When Nb3CuN [Cmcm] is calculated with r²SCAN, the stiffness coefficient c44 is 62.7 GPa, the stiffness coefficient c55 is 106 GPa and the stiffness coefficient c66 is 139 GPa.
We ran r2SCAN+rVV10 on PS3F [Pc] and found that its stiffness coefficient c44 is 3.7 GPa, its stiffness coefficient c55 is 5.8 GPa, its stiffness coefficient c66 is 2.1 GPa, its stiffness coefficient c15 is -5.6 GPa, its stiffness coefficient c25 is -2.8 GPa and its stiffness coefficient c35 is 3.3 GPa.
When BaZnCl4 [Pnna] is calculated with r2SCAN+rVV10, the stiffness coefficient c11 is 53.6 GPa, the stiffness coefficient c12 is 21.3 GPa, the stiffness coefficient c13 is 22.0 GPa, the stiffness coefficient c22 is 36.2 GPa, the stiffness coefficient c23 is 14.6 GPa and the stiffness coefficient c33 is 44.5 GPa.
When BaIn2CrF8 [P-1] is calculated with r2SCAN+U, the stiffness coefficient c45 is -6.9 GPa, the stiffness coefficient c46 is -6.1 GPa and the stiffness coefficient c56 is -5.6 GPa.
When Sm(IO3)3·2H2O [P-1] is calculated with r2SCAN+rVV10, the stiffness coefficient c44 is 17.8 GPa, the stiffness coefficient c55 is 12.9 GPa, the stiffness coefficient c66 is 21.8 GPa, the stiffness coefficient c14 is 2.5 GPa, the stiffness coefficient c15 is -4.2 GPa and the stiffness coefficient c16 is 5.0 GPa.
When PrAsS [Pnma] is calculated with r²SCAN, the stiffness coefficient c44 is 80.8 GPa, the stiffness coefficient c55 is 39.8 GPa and the stiffness coefficient c66 is 40.3 GPa.
When Fe5Rh [C2/m] is calculated with r²SCAN, the stiffness coefficient c11 is 275 GPa, the stiffness coefficient c12 is 153 GPa, the stiffness coefficient c13 is 136 GPa, the stiffness coefficient c22 is 275 GPa, the stiffness coefficient c23 is 147 GPa and the stiffness coefficient c33 is 304 GPa.
When Y2MgIn9 [P4/mmm] is calculated with r²SCAN, the stiffness coefficient c11 is 77.5 GPa, the stiffness coefficient c12 is 47.6 GPa, the stiffness coefficient c13 is 41.5 GPa, the stiffness coefficient c33 is 80.2 GPa, the stiffness coefficient c44 is 9.5 GPa and the stiffness coefficient c66 is 20.5 GPa.
When TiMn3Ir2Al2 [P-4m2] is calculated with r²SCAN, the stiffness coefficient c11 is 309 GPa, the stiffness coefficient c12 is 34.9 GPa, the stiffness coefficient c13 is 118 GPa, the stiffness coefficient c33 is 231 GPa, the stiffness coefficient c44 is 114 GPa and the stiffness coefficient c66 is 5.1 GPa.
We ran r²SCAN on Eu2Re6S11 [R-3c] and found that its stiffness coefficient c11 is 88.7 GPa, its stiffness coefficient c12 is 33.5 GPa, its stiffness coefficient c13 is 52.6 GPa, its stiffness coefficient c33 is 149 GPa, its stiffness coefficient c44 is 41.8 GPa and its stiffness coefficient c14 is -8.8 GPa.
When Ag2NiGaF7 [Imma] is calculated with r2SCAN+U, the stiffness coefficient c11 is 142 GPa, the stiffness coefficient c12 is 72.4 GPa, the stiffness coefficient c13 is 58.4 GPa, the stiffness coefficient c22 is 126 GPa, the stiffness coefficient c23 is 67.8 GPa and the stiffness coefficient c33 is 106 GPa.
When Hf2Co2Ga [Immm] is calculated with r²SCAN, the stiffness coefficient c44 is 43.0 GPa, the stiffness coefficient c55 is 68.4 GPa and the stiffness coefficient c66 is 78.4 GPa.
When Y8PtIn2 [C2/m] is calculated with r²SCAN, the stiffness coefficient c11 is 69.3 GPa, the stiffness coefficient c12 is 42.8 GPa, the stiffness coefficient c13 is 40.7 GPa, the stiffness coefficient c22 is 87.1 GPa, the stiffness coefficient c23 is 43.0 GPa and the stiffness coefficient c33 is 81.6 GPa.
When InSnSe3 [P-1] is calculated with r2SCAN+rVV10, the stiffness coefficient c45 is -0.4 GPa, the stiffness coefficient c46 is 1.3 GPa and the stiffness coefficient c56 is -0.9 GPa.
When La2MgMoO6 [P21/c] is calculated with r2SCAN+U, the stiffness coefficient c46 is 1.1 GPa.
When raspite (PbWO4) [P21/c] is calculated with r²SCAN, the stiffness coefficient c11 is 74.3 GPa, the stiffness coefficient c12 is 40.7 GPa, the stiffness coefficient c13 is 42.2 GPa, the stiffness coefficient c22 is 120 GPa, the stiffness coefficient c23 is 36.9 GPa and the stiffness coefficient c33 is 113 GPa.